Computed values

1. gas-phase MoO2Br2···SiH3NHSiH3 prereaction complex leading to MoO(N(SiH3)2)(OH)Br2, singlet; second reactant: a molecular model of an imide bridge; surface modeled: silicon nitride: r²SCAN-D4//ωB97X-D3(BJ) (remark: not checked against measurements) ΔH(298 K) relative to separated reactants -29.0 kJ/mol
2. diamond cubic Si (space group Fd-3m), Pt on Si's site, neutral: r²SCAN + T-matrix and Boltzmann transport (remark: this method missed its lab check; rough, as its electronic state depends on the k-points; rough, as an atom is too loosely held to be harmonic) number density of defects degrading the 300 K lattice thermal conductivity by 10% 3.3e+17 per cm³, number density of defects degrading the 300 K lattice thermal conductivity by 50% 9.9e+18 per cm³
3. Hf0.5Zr0.5O2 (polar orthorhombic Pca2₁) doped with Ni on 9.38% of the cation sublattice and charge-balanced by vacancies on 4.69% of O sites, fully relaxed Zr15Hf14Ni3O61 supercell, one special quasi-random structure: r²SCAN+rVV10 volumetric mass density 7.843 g/cm^3, effective polar phonon frequency ω_eff 299 1/cm
4. ZrO2 (polar orthorhombic Pca2₁) doped with Mg on 3.12% of the cation sublattice and charge-balanced by vacancies on 1.56% of O sites, (001) film, -3% biaxial strain, Zr31MgO63 SQS cell, homogeneous polarization switching via the tetragonal phase: r²SCAN (remark: the same calculation in r2SCAN+rVV10 missed its lab check; real films switch at far lower fields) intrinsic Ec from the steepest slope of the path (forward) 9.2 MV/cm, intrinsic Ec from the steepest slope of the path (backward) 7.7 MV/cm
5. MeC(NMe)2 adsorbed on the Co/Si-terminated CoSi2(110) surface, 1.21 nm² cell, Me-amd: N,N'-dimethylacetamidinate: optB88-vdW//rev-vdW-DF2 (remark: not checked against measurements) Ē_f per adsorbate (θ = 0.8 nm⁻², zero of energy: CH4(g), NH3(g), H2(g)) 2.52 eV, Ē_f per adsorbate (θ = 1.6 nm⁻², zero of energy: CH4(g), NH3(g), H2(g)) 2.63 eV, Ē_f per adsorbate (θ = 2.5 nm⁻², zero of energy: CH4(g), NH3(g), H2(g)) 2.70 eV, Ē_f per adsorbate (θ = 3.3 nm⁻², zero of energy: CH4(g), NH3(g), H2(g)) 2.91 eV
6. Si-precovered Mo(110) (16.9 Si per nm²) with adsorbed MoO2F, 1.12 nm² of surface per periodic cell: r²SCAN+rVV10//rev-vdW-DF2 (remark: the same calculation in rev-vdW-DF2 missed its lab check on clean surfaces; the surface itself rearranges; the layer rearranges into a higher form than its reference, and a lower one may exist; an adsorbed state may be short-lived) Ead (negative = bound) -3.43 eV, ΔΔE_ads vs. clean surface (positive = weaker binding) 2.27 eV
7. the gas-phase reaction Zr(N(CH3)2)4 + Si(NH2)4 → Zr(NHSi(NH2)3)(N(CH3)2)3 + HN(CH3)2, second reactant: a molecular model of an amino group; surface modeled: silicon nitride: PW6B95-D3(BJ)//ωB97X-D3(BJ) (remark: not checked against measurements; the new group bends back onto the metal, which a surface may not allow) molar reaction enthalpy ΔrH at T = 298 K -42.0 kJ/mol
8. Σ53 (6-41)[11-2] symmetric tilt grain boundary in CsCl-type IrAl: RPBE (remark: not checked against measurements) work of separation 2.48 J/m^2
9. GaCl on α-cristobalite SiO2(101) with 4.9 single silanols per nm², not dissociated, surface concentration 0.61E14 cm-2: r²SCAN+rVV10 (remark: this method missed its lab check) energy of adsorption, negative when adsorption is favorable -0.70 eV
10. gas-phase reaction ZnCl2(C2H4) → ZnCl2 + C2H4: a collision-limit estimate on PBE0-D3(BJ) (remark: not checked against measurements; a ligand is only loosely held; at the collision or kT/h limit) upper limit of log10 k∞ (k∞ in s⁻¹) at 400 °C 13.1
11. amorphous Si3N4 with one added Sn atom, in charge state 0, mean value across supercells: r²SCAN+rVV10 on r²SCAN geometries (remark: not checked against measurements; a learned potential made the glass; the guest binds to a flaw of the glass in some cells; may be too low, as a lower state was found; an electronic state is unsure; a lower path may be missing) diffusion barrier for 10 Å of travel starting at the global-minimum site 6.04 eV
12. amorphous Si3N4 with 4.3 F and 4.3 NH per nm², etch step (*N)2SiF2 + CF4(g) → (*N)SiF3 + *N(CF3) (CF4 breaking the Si-N back bond; once the site has reacted with 1 HF), at the Si that starts bonded to F at 1.58, F at 1.58, N at 1.72 and N at 1.74 Å, whose 1.72 Å bond breaks, 1.16 nm² cell: r²SCAN+rVV10 (remark: its edge-sharing tetrahedra may be unusually reactive; one patch of a glass that a learned potential made; one site of one small amorphous model; the surface is metastable, as it has a lower form) dipole change Δμ per cell along the outward surface normal (adsorbed-product state minus starting surface) -0.19 e Å